DFT results

Task: estimate the r2SCAN meta-GGA result for LiOsO2F2 (P21/c, monoclinic).
Answer: conduction-band effective mass 3.50 m_0

Task: estimate the r2SCAN meta-GGA result for Hf2NiPdCu2Ga2 (P-4m2).
Answer: partial DOS of Hf 5d states at EF per eV and Hf atom 0.59, partial DOS of Ni 3d states at EF per eV and Ni atom 0.40, partial DOS of Pd 4d states at EF per eV and Pd atom 0.15, partial DOS of Cu 3d states at EF per eV and Cu atom 0.12, partial DOS of Ga 4s states at EF per eV and Ga atom 0.013 and partial DOS of Ga 4p states at EF per eV and Ga atom 0.21

Q: What does r²SCAN+rVV10 give for CuNb2Te4 (P3m1, trigonal)?
A: The width of the hyperbolic region is 0.00 eV and the mean imaginary part of the interband dielectric function from 800 to 2500 nm is 3.3.

Q: What does r²SCAN+rVV10 give for Ge(BF4)2 (C2/m, monoclinic)?
A: The conduction-band effective mass is 2.10 m_0.

Task: estimate the r2SCAN meta-GGA result for MgTiPt2Sb2 (I-42d).
Answer: Ti quadrupolar coupling constant CQ (absolute value) 2.40 MHz, maximum titanium nuclear quadrupole resonance (NQR) frequency 0.515 MHz, Vzz(Sb) -3.92 ×10²¹ V/m², η of the EFG at Sb 0.63, Sb quadrupolar coupling constant CQ (absolute value) 51.5 MHz and maximum antimony nuclear quadrupole resonance (NQR) frequency 14.5 MHz

Q: What does r2SCAN meta-GGA give for In3Ga8Sn (R3m, rhombohedral)?
A: The width of the hyperbolic region is 0.00 eV and the mean imaginary part of the interband dielectric function from 800 to 2500 nm is 105.

Q: What does r²SCAN+rVV10 give for SbOSe (C2, monoclinic)?
A: The effective mass of holes at 16° to the c-axis is 0.43 m_0, the mh* (∥ b) is 0.82 m_0 and the hole effective mass at 16° from the a* axis is 1.4 m_0.

Q: What does r²SCAN+rVV10 give for Cs2HgTeBr6 (Fm-3m)?
A: The L* is 63, the CIELAB a* (+ red, − green) is 39, the CIELAB yellow-blue coordinate b* is 18 and the CIELAB chroma C* is 43.